Crystal & Method & Remark & Result \\
\hline
elementary step AlH(CH$_3$)$_2$I* + * → AlH(CH$_3$)I* + CH$_3$* on Al-terminated Al$_3$Ta(110) & harmonic transition-state theory on r²SCAN+rVV10//rev-vdW-DF2 & the same calculation in rev-vdW-DF2 missed its lab check on barriers & log10(k$_1$/s⁻¹), forward step, T = 200 °C 5.3; log10(k$_1$/s⁻¹), forward step, T = 300 °C 6.4; log10(k$_1$/s⁻¹), forward step, T = 400 °C 7.2; log10(k$_{rev}$/s⁻¹) at 300 °C, per site at unit coverages 2.2 \\
reaction Zr(N(CH3)2)4* → Zr(CH3NCH2)(N(CH3)2)3* + H* on Si-terminated ZrSi2(021) (axes c < a < b) & harmonic transition-state theory on r²SCAN+rVV10//rev-vdW-DF2 & the same calculation in rev-vdW-DF2 missed its lab check on barriers & log10(k$_1$/s⁻¹), forward step, T = 200 °C 3.7; log10(k$_1$/s⁻¹), forward step, T = 300 °C 5.2; log10(k$_1$/s⁻¹), forward step, T = 400 °C 6.2; log10(k$_{rev}$/s⁻¹) at 300 °C, per site at unit coverages -3.7; common logarithm of the reaction probability per molecule striking the surface from the gas at 300 °C 0.0 \\
reaction Ti(CH3CH(CH3)O)4(NH)* → Ti(CH3CH(CH3)OH)(CH3CH(CH3)O)3N* on N/Ti-terminated TiN(100) & harmonic transition-state theory on r²SCAN+rVV10//rev-vdW-DF2 & the same calculation in rev-vdW-DF2 missed its lab check on barriers & log10(k$_1$/s⁻¹), forward step, T = 200 °C -2.4; log10(k$_1$/s⁻¹), forward step, T = 300 °C 0.2; log10(k$_1$/s⁻¹), forward step, T = 400 °C 2.0; decadic logarithm of the backward rate coefficient in s⁻¹ at 300 °C 12.1 \\
the reaction CH3C(CH)NCH* → CH2C(CH)NCH* + H* on Si-terminated CoSi2(111) & harmonic transition-state theory on RPBE//rev-vdW-DF2 & - & log10(k$_1$/s⁻¹), forward step, T = 200 °C 1.3; log10(k$_1$/s⁻¹), forward step, T = 300 °C 3.3; log10(k$_1$/s⁻¹), forward step, T = 400 °C 4.7; log10(k$_{rev}$/s⁻¹) at 300 °C, per site at unit coverages 7.0 \\